DFT results

| Formula | Case | Theory | Principal ¹³C hyperfine value (smallest in size) [MHz] | Principal ¹³C hyperfine value (middle in size) [MHz] | Principal ¹³C hyperfine value (largest in size) [MHz] | Core-polarization part of the isotropic ¹³C hyperfine coupling [MHz] |
|---|---|---|---|---|---|---|
| 4H-SiC | phosphorus replacing silicon adjacent to a carbon interstitial (P_Si–C_i), 4H polytype, charge 0, spin 1/2, on the hexagonal site of Si, about Cs symmetry, nucleus: C with 4 Si at 1.85 to 1.89 Å, 3.76 Å from the atom with the most spin, mean of 2 alike | HSE06 | 20.3 | 20.4 | 26.8 | -1.71 |